Simulation summary

| Crystal | Symmetry | Functional | Result |
|---|---|---|---|
| tetragonal Rb2NpO5 | P4/mmm | r2SCAN | sizes of spin moments (with spin-orbit coupling, O) 0.00 μB |
| cubic Fr2LiYbCl6 | Fm-3m | r2SCAN+rVV10 | sizes of spin moments (with spin-orbit coupling, Yb) 0.81 μB; net spin moment (with spin-orbit coupling) 0.91 μB per formula unit |
| monoclinic Tl3Ba2US6 | C2/m | r2SCAN+rVV10 | sizes of spin moments (with spin-orbit coupling, U) 1.10 μB |
| Tl2PaBr6 | P21/c | r2SCAN+rVV10 | sizes of spin moments (with spin-orbit coupling, Pa) 0.89 μB; net spin moment (with spin-orbit coupling) 0.94 μB per formula unit |
| AlRhNpO6 | P42nm | r2SCAN | sizes of spin moments (with spin-orbit coupling, Np) 0.97 μB |
| orthorhombic OsBr2Cl2 | Cmmm | r2SCAN+rVV10 | sizes of spin moments (with spin-orbit coupling, Os) 1.01 μB; sizes of spin moments (with spin-orbit coupling, Cl) 0.15 μB |
| tetragonal U2AuSb4 | P-4m2 | r2SCAN+rVV10 | sizes of spin moments (with spin-orbit coupling, U) 2.29 μB |
| monoclinic Tl2HgUBr8 | P2/m | r2SCAN+U | sizes of spin moments (with spin-orbit coupling, U) 1.82 μB; net spin moment (with spin-orbit coupling) 1.89 μB per formula unit |
| tetragonal PuOTe | P4/nmm | r2SCAN | sizes of spin moments (with spin-orbit coupling, Pu) 3.78 μB |
| trigonal Tl3Cu2MnBr9 | P-3m1 | r2SCAN+U+rVV10 | sizes of spin moments (with spin-orbit coupling, Mn) 4.31 μB |
| monoclinic Eu4BiI5 | C2/m | r2SCAN+rVV10 | sizes of spin moments (with spin-orbit coupling, Eu) 6.91 μB |
| cubic Fe4GaSb12 | Im-3 | r2SCAN | sizes of spin moments (with spin-orbit coupling, Fe) 1.68 μB |